{"formula": "SrZn2AsP", "sg": "Pnma", "xc": "DFT-r2SCAN", "volume [Å³/atom]": 20.9}